| formula | space group | case | method | result |
|---|---|---|---|---|
| CsPbFBr2 | #123 | - | rev-vdW-DF2 | reciprocal of the direction-averaged inverse hole effective mass 0.223 m_0 |
| B8 MgTe | - | +2% biaxial strain in the (10-10) plane | revPBE | reciprocal of the direction-averaged inverse hole effective mass 0.311 m_0; E_strained − E_unstrained 5.219 meV/atom; average of the two in-plane principal stresses (tension taken as positive) 1.485 GPa |
| AlB3N4 | Imm2 | at 1.5 GPa | GFN1-xTB (tight binding) | atomic volume 10.4 Å³ per atom |
| ZnGa2Se4 | #40 | - | PBEsol | largest Se–ligand distance in the first coordination shell 2.488 Å |
| GeSi3 | P3m1 | +2% biaxial strain in the (10-10) plane, other dimensions held | SevenNet-0 (machine-learned potential) | E_strained − E_unstrained 9.858 meV/atom; average of the two in-plane principal stresses (tension taken as positive) 3.511 GPa |
| ZrSi5Ge6 | #8 | - | SevenNet-l3i5 (machine-learned potential) | atomic volume 21.6 Å³ per atom |
| Nb4CN3 | Pm | -0.5% biaxial strain in the (100) plane | PBE | atomic volume 12.0 Å³ per atom |
| W3Re | #166 | - | LDA | mass per unit volume 20.29 g cm⁻³; average nearest-neighbor distance 2.693 Å; length of lattice vector a 8.792 Å; lattice constant c 2.706 Å; mean bond length between the Re site and its 8 nearest neighbours 2.697 Å |